Calculations on a neutral O vacancy (site 2 of 4) in CdZn6O7 (space group C2) (28-atom cell, from the pure elements) with GAM (remark: doubtful: it includes the strain energy of another functional's geometry) yield a formation enthalpy of 3.25 eV. Calculations on Sr$_{7}$Pd$_{2}$Ag$_{2}$ (space group Imm2, No. 44) with r2SCAN yield a lattice parameter a of 4.396 Å, a unit-cell parameter b of 16.79 Å and a cell parameter along the c axis of 10.38 Å. With PBEsol, we obtain for Hf$_{2}$TiVTa$_{4}$Ge$_{4}$ (space group Amm2, No. 38) an E$_{f}$ of -0.46 eV/atom. Calculations on a BaAg$_{4}$As$_{2}$(0 0 1) slab (space group P4$_{2}$/mnm, No. 136) (4.3 Å film) with PBEsol yield a surface energy γ of 0.65 J m-2. With r2SCAN, we obtain for Pb substituting for Ca (6-fold site) in Ca5Ir3O12 (space group P-62m) (1 in 10) a density of electronic states g(E) within roughly 0.4 eV on either side of the Fermi level of 0.468 states/eV per atom. With HSE06+D3, we obtain for Na at the Li position in LiH$_{3}$NI (space group P2$_{1}$, No. 4) (1 in 12) a lattice parameter a of 4.527 Å, a unit-cell parameter b of 6.005 Å, a cell parameter along the c axis of 7.485 Å, a mean dopant–nearest-neighbour distance of 2.328 Å and a ΔV/V (per-atom volumes) of 1.995 %. Calculations on a neutral Rh vacancy in La2Rh3Ge (space group R-3m) (24-atom cell, from the pure elements) with PBEsol yield a formation enthalpy of 2.01 eV. With r2SCAN+D3(BJ), we obtain for Ti$_{3}$Nb$_{2}$ (space group I4/mmm, No. 139) a volume of 17.0 Å^3/atom. With PBEsol, we obtain for KBaHgSb (space group F-43m, No. 216) a bulk modulus of 26 GPa. Calculations on a Sr$_{2}$VN$_{3}$(0 0 1) slab (space group C2/c, No. 15) (6.1 Å film) with HSE06 yield a ⟨d$_{NN}$⟩ of 2.011 Å, a film thickness measured between the outermost atomic centers of 4.741 Å and a closest atom–atom distance of 1.693 Å. Calculations on Cd at the Sn position in A15 Ta$_{3}$Sn (1 in 8) with HSE06 yield a substitution energy E$_{sub}$ of 1.83 eV. Calculations on a (100) film of CaRuSn (about 9 Å thick (on the ordered crystal's own axes), with Y for the outermost Ca) with r2SCAN yield a work function of 3.86 eV. With HSE06, we obtain for Ca$_{2}$Cu$_{4}$PtGe$_{3}$ (space group C222, No. 21) a density of electronic states g(E) within roughly 0.4 eV on either side of the Fermi level of 0.309 states/eV per atom. With r2SCAN, we obtain for a neutral missing Zr atom (next to 4 Se and 2 Te) in a sheet of Zr$_{2}$Se$_{3}$Te (24-atom cell, from the pure elements) a formation enthalpy of 5.66 eV. Calculations on a tristrontium diphosphide(10-10) slab (space group P-3m1, No. 164) (4.4 Å film) with HSE06 yield a calculated band gap E$_{g}$ of 0.00 eV. With r2SCAN+rVV10, we obtain for In$_{3}$Al$_{2}$Sb$_{5}$ (space group Cm, No. 8) a calculated largest gap near E$_{F}$ of 0.642 eV and a calculated HOMO-LUMO gap of 0.642 eV. Calculations on an YCu$_{4}$Al$_{2}$(1 0 1) slab (space group I4/mmm, No. 139) (4.0 Å film) with HISS yield a density of electronic states g(E) within roughly 0.2 eV on either side of the Fermi level of 0.325 states/eV per atom. With HSE06, we obtain for Al$_{3}$BP$_{3}$As (space group Pmm2, No. 25) a calculated largest gap near E$_{F}$ of 1.421 eV and a calculated HOMO-LUMO gap of 1.421 eV. With HSE12, we obtain for NbV$_{2}$Mo (space group P4/mmm, No. 123) a calculated band gap E$_{g}$ of 0.00 eV. Calculations on La$_{5}$TlS$_{4}$ (space group I4/m, No. 87) with r2SCAN yield a volume of 27.5 Å^3/atom. Calculations on a CdHg$_{2}$SeTe$_{2}$(1 0 0) slab (space group Cmc2$_{1}$, No. 36) (13.5 Å film) with PBEsol yield a surface energy γ of 0.15 J m-2. With r2SCAN+SOC, we obtain for Zr5Sb3S (space group P63/mcm) a density of electronic states g(E) within roughly 0.4 eV on either side of the Fermi level of 0.525 states/eV per atom. Calculations on a RuRh$_{2}$Co(11-20) slab (space group R-3m, No. 166) (7.9 Å film) with PBEsol yield a surface energy γ of 2.87 J m-2. Calculations on a calcium pyroselenite(0 0 1) slab (space group C2/c, No. 15) (13.4 Å film) with HISS yield a valence band maximum below the vacuum level of 7.87 eV. With r2SCAN+D3(BJ), we obtain for a sheet of digallium triselenide (space group C2/m, No. 12) (1 layer) an average electron effective mass of 0.21 mₑ. Calculations on a LiCaSn(11-20) slab (space group P-6m2, No. 187) (4.9 Å film) with mBEEF yield a work function of 3.12 eV. With PET-OMat-S (machine-learned potential), we obtain for Cd$_{2}$Hg$_{2}$Te$_{3}$S (space group P1, No. 1) a formation energy referenced to the I-42d phases of CdHgS$_{2}$ and CdHgTe$_{2}$ of 11.74 meV atom⁻¹. Calculations on Zr$_{4}$C$_{2}$SbS (space group P-6m2, No. 187) with PBEsol yield an E$_{f}$ of -1.20 eV/atom. With PBEsol, we obtain for Nb$_{2}$CoRuAl (space group C2/c, No. 15) a calculated band gap E$_{g}$ of 0.00 eV. With HSE12, we obtain for a MnFe$_{2}$Co$_{8}$Ni(0 1 0) slab (space group Cmm2, No. 35) (10.5 Å film) a density of electronic states g(E) within roughly 0.2 eV on either side of the Fermi level of 0.177 states/eV per atom, a DOS spin polarization near E$_{F}$ of 11.30 % and a maximum atom-resolved spin moment of 3.838 Bohr magnetons. With r2SCAN, we obtain for CuNiO$_{2}$ (space group P6$_{3}$/mmc, No. 194) a lattice parameter a of 2.915 Å and a cell parameter along the c axis of 11.24 Å. With r2SCAN, we obtain for Pt at the vanadium position in vanadium(II) selenide (space group Cmcm, No. 63) (1 in 16) (remark: doubtful) a lattice parameter a of 3.848 Å, a unit-cell parameter b of 6.381 Å, a cell parameter along the c axis of 6.021 Å, an average nearest-neighbor distance at the 6-coordinate dopant site of 2.671 Å and a ΔV/V (per-atom volumes) of 0.161 %.